Within SevenNet-l3i5+D3(BJ) (machine-learned potential), C16H22Br6F2P2Sn (space group P-1) is found to have a lowest q = 0 optical phonon frequency ν_opt (minus sign if imaginary) of 17.59 cm-1.
Within DFT (PBEsol), the lead cadmium tin sulfide Pb₂CdSn₃S₆ (space group C2/m) is found to have a lowest q = 0 optical phonon frequency ν_opt (minus sign if imaginary) of 27.19 cm-1.
Within DFT (r2SCAN), C₁₃H₁₁Br₂N₂Sb (space group Cm) (at 2 GPa) is found to have a lowest q = 0 optical phonon frequency ν_opt (minus sign if imaginary) of 57.35 cm-1, an average high-frequency dielectric constant of 3.796 and a polarization-averaged long-wavelength refractive index of 1.948.
Within PET-OMat-S (machine-learned potential), NpN (space group P63mc) is found to have a lowest q = 0 optical phonon frequency ν_opt (minus sign if imaginary) of 71.27 cm-1.
Within DFT (r2SCAN), the cesium scandium sulfide CsScS₂ (space group P6₃/mmc) is found to have a lowest q = 0 optical phonon frequency ν_opt (minus sign if imaginary) of 48.87 cm-1.
Within MACE-MPA-0 (machine-learned potential), ZnLuAlSeTe₃ (space group P1) is found to have a lowest q = 0 optical phonon frequency ν_opt (minus sign if imaginary) of 45.19 cm-1.
Within PET-OMat-S (machine-learned potential), BaCa2Zn2Ga2 (space group R-3m) is found to have a lowest q = 0 optical phonon frequency ν_opt (minus sign if imaginary) of 51.69 cm-1.
Within DFT (r2SCAN), intermetallic Mn₄Co₃Pd (space group P4/mmm) is found to have a lowest q = 0 optical phonon frequency ν_opt (minus sign if imaginary) of 99.32 cm-1.
Within DFT (PBEsol), the lanthanum cobalt nitride La₂CoN₃ (space group Immm) is found to have a lowest q = 0 optical phonon frequency ν_opt (minus sign if imaginary) of 115.4 cm-1.
HfTaCoSi2 (space group I-4m2) was studied in DFT (r2SCAN) (remark: doubtful), where its lowest q = 0 optical phonon frequency ν_opt (minus sign if imaginary) equals -59.01 cm-1.
Within PET-MAD-S 1.6 (machine-learned potential), the calcium gallium telluride CaGa₂Te₄ (space group P4̄2m) is found to have a lowest q = 0 optical phonon frequency ν_opt (minus sign if imaginary) of 51.27 cm-1.
Within optB88-vdW, CsRbBrI (space group P4/mmm) (-1% uniaxial strain along [100]) is found to have a lowest q = 0 optical phonon frequency ν_opt (minus sign if imaginary) of 30.59 cm-1.